Computed values

Ni3VSeS3 (R3m)
functional: HSE06 hybrid DFT
theoretical direct gap E_g^dir: 1.67 eV

RbSr(CO3)F (P-6m2)
functional: r2SCAN meta-GGA
absolute value of eQV_zz/h at the strontium nucleus: 12.3 MHz
highest Sr NQR frequency: 2.06 MHz
V_zz at the C nucleus: 3.18 ×10²¹ V/m²
EFG asymmetry parameter η at the C site: 0.00
V_zz at the O nucleus: 11.2 ×10²¹ V/m²
EFG asymmetry parameter η at the O site: 0.93

Sc6Pt2S (P2_1/c)
functional: r2SCAN meta-GGA
ω_p: 1.70 eV
root-mean-square Fermi velocity: 1.69 ×10⁵ m/s
λ × ρ_0: 31.8 ×10⁻¹⁶ Ω m²
ω_p,min: 1.38 eV
ħω_p (max): 1.95 eV
product of resistivity and electron mean free path along the most favourable axis: 26.2 ×10⁻¹⁶ Ω m²

Hf2TiZn (P4/mmm)
functional: r2SCAN meta-GGA
interband imaginary permittivity ε″ at 0.5 eV: 52
interband imaginary permittivity ε″ at 0.75 eV: 46
interband imaginary permittivity ε″ at 1 eV: 35
interband imaginary permittivity ε″ at 1.25 eV: 24
interband imaginary permittivity ε″ at 1.5 eV: 17
interband imaginary permittivity ε″ at 2 eV: 18

La7AuBr12 (P-1)
functional: r²SCAN+rVV10
shortest La–Au bond length: 2.94 Å
shortest La–Br bond length: 3.00 Å

K3AgPu2O9 (P-3m1)
functional: r²SCAN+U
net spin moment: 0.0 μ_B/atom

C23H14Br2O (P-1)
functional: r²SCAN+rVV10
E_form: 0.0 eV/atom

Ta2Co2Al (P4/mbm)
functional: r2SCAN meta-GGA
remark: metallic, and in good metals electrons carry most of the heat
B/G: 2.01
speed of longitudinal sound waves: 5.33 km/s
v_t: 2.91 km/s
average acoustic velocity: 3.25 km/s
Debye temperature: 398 K
minimum phonon thermal conductivity: 1.0 W m⁻¹ K⁻¹

C14H14F3NO3 (P-1)
functional: r²SCAN+rVV10
average volume of carbon atoms by Bader partitioning: 9.0 Å³
average volume of hydrogen atoms by Bader partitioning: 5.7 Å³
average volume of oxygen atoms by Bader partitioning: 16.8 Å³
average volume of nitrogen atoms by Bader partitioning: 13.4 Å³
average volume of fluorine atoms by Bader partitioning: 14.7 Å³

CsRb2AgF4 (Cmcm)
functional: r2SCAN meta-GGA
m_e*[010]: 0.55 m₀
electron effective mass m_e* along the a direction: 0.61 m₀
m_e* along c: 0.72 m₀

ZrZnInGa (Pmmm)
functional: r2SCAN meta-GGA
average volume of zirconium atoms by Bader partitioning: 15.7 Å³
average volume of zinc atoms by Bader partitioning: 16.9 Å³
average volume of indium atoms by Bader partitioning: 21.1 Å³
average volume of gallium atoms by Bader partitioning: 19.4 Å³

Fe5SiB2 (I4/mcm)
functional: r2SCAN meta-GGA
11 component of the elastic stiffness tensor in Voigt notation: 351 GPa
12 component of the elastic stiffness tensor in Voigt notation: 144 GPa
13 component of the elastic stiffness tensor in Voigt notation: 136 GPa
33 component of the elastic stiffness tensor in Voigt notation: 311 GPa
44 component of the elastic stiffness tensor in Voigt notation: 155 GPa
66 component of the elastic stiffness tensor in Voigt notation: 134 GPa

NaUI4 (C2/m)
functional: r²SCAN+rVV10 shifted to the HSE06 gap
refractive index n (λ → ∞): 2.00
ε_∞: 4.01
refractive index n (λ = 589 nm): 2.08
Δn (long-wavelength limit): 0.096
Δn(589 nm): 0.130
lowest photon energy with direct absorption coefficient α_dir ≥ 1 μm⁻¹: 1.88 eV

CsScTe3O8 (P-1)
functional: r2SCAN meta-GGA
theoretical lowest direct bandgap including spin-orbit interaction: 3.53 eV

ScTiSi (P-62m)
functional: r2SCAN meta-GGA
interband imaginary permittivity ε″ at 3 eV: 12
interband imaginary permittivity ε″ at 5 eV: 6.7

La2Cu4GaGe3 (P-4m2)
functional: r2SCAN meta-GGA
Ge 4p partial density of states at the Fermi level per eV per Ge atom: 0.38